r2SCAN predicts that Al at the coincidence-site interface formed by joining Ir(111) to Ti(0001) (lowest-energy site, 1 solute atom per 1.02 nm², 16:13 coincidence of surface unit cells, 13.9° in-plane rotation, Ti strained by 2.7% and 2.7%) (remark: an idealized interface, with no sites tried inside the Ti; the interface's composition is only metastable; a lower structure may exist) has a shortest Al-Ir distance from the solute of 2.70 Å, a Bader charge of the Al solute of 2.26 e, a Hirshfeld magnetic moment of the Al solute of 0.00 μB and a Voronoi volume of the Al solute of 14.4 Å³.